Calculated properties

At the Meep, on r2SCAN with the gap of HSE06 level, the lanthanum osmium oxide La6OsO12 in R-3, #148 shows a wire-grid extinction ratio at 248 nm of 5.9 dB and a wire-grid transmittance at 248 nm of 71 %.